DFT results

compound; space group; functional; result
Be4SiN4; Pm; DFT (PBE); average volume per atom 7.6 Å^3/atom
CrVMoO6; P42nm; r2SCAN meta-GGA; "calculated density 5.30 g/cm³; E_compound − E_competing phases 15 meV per atom; atomisation energy per atom 5.79 eV atom⁻¹; electronic DOS g(E_F) 0.35 per eV per atom"
GaAuHg2O4; P2/m; r2SCAN meta-GGA; "calculated density 10.13 g/cm³; E_compound − E_competing phases 146 meV per atom; atomisation energy per atom 3.05 eV atom⁻¹; electronic DOS g(E_F) 0.055 per eV per atom"
RhFe3Ti4; Im-3m; DFT (PBE); net magnetic moment μ 0.06 μB per atom
zeta-Mn2N; -; r2SCAN meta-GGA; "transport spin polarization for the optimal current direction 0.0 %; max. AM spin splitting 0.00 eV; mean altermagnetic band splitting 0.000 eV; stabilization energy of the best altermagnetic state over the best non-altermagnetic state -16.6 meV per magnetic atom"
Ir3CrK2As4; C222; r2SCAN meta-GGA; "calculated density 7.64 g/cm³; E_compound − E_competing phases 24 meV per atom; atomisation energy per atom 4.29 eV atom⁻¹; electronic DOS g(E_F) 0.33 per eV per atom"
B19 IrMo; -; r2SCAN meta-GGA; net magnetic moment μ 0.00 μB per atom
Ba2Sr2Co2Fe2O9; P4/mmm; r2SCAN meta-GGA; net magnetic moment μ 0.00 μB per atom